ωB97M-V//ωB97X-D3(BJ) gives the gas-phase ion-pair formation e⁻ + SiF2Cl → SiFCl⁺ + F⁻ + e⁻ (remark: not checked against measurements) a thermodynamic energy threshold E_thr at 0 K of 11.18 eV.
r2SCAN-D4//ωB97X-D3(BJ) predicts that the gas-phase dissociative ionization e⁻ + TeCl(NMe2) → Te(NMe2) + Cl⁺ + 2 e⁻ (remark: not checked against measurements) has a thermodynamic energy threshold E_thr at 0 K of 15.75 eV.